First-principles data

Task: estimate the LDA result for Pd4AgAu2 (No. 12).
Answer: mean density of states in a window of roughly ±0.4 eV centred on EF 1.101 states/eV per atom

Task: estimate the PBEsol result for Hg6Se5Te (No. 164) (on the lattice of Sn6Se5Te) (remark: doubtful).
Answer: mean density of states in a window of roughly ±0.4 eV centred on EF 0.482 states/eV per atom

Q: What does v2-sregTM give for WNb3S7Te (No. 6)?
A: The mean density of states in a window of roughly ±0.4 eV centred on EF is 0.581 states/eV per atom.

Q: What does HSE06+D3(BJ) give for C8H6N2O2Te4 (No. 2) (-1.5% biaxial strain in the (010) plane)?
A: The mean density of states in a window of roughly ±0.4 eV centred on EF is 0.068 states/eV per atom.